PBEsol gives the (11-20) surface of YLuAsBi in R3m (6.3 Å film) (remark: doubtful: it includes the strain energy of another functional's geometry) a surface formation energy of 1.27 J/m2.
PBEsol gives the (001) surface of CoNiB2 in P21/m (5.3 Å film) a surface formation energy of 2.61 J/m2.
SevenNet-0 (machine-learned potential) gives the (11-20) facet of AuLaO$_{2}$ in R-3m (3.9 Å thick film) a surface formation energy of 0.51 J/m2.
PET-MAD-S 1.6 (machine-learned potential) gives the (100) surface of Ru2Cu3Al5 in C2/m (18.2 Å film) a surface formation energy of 2.30 J/m2.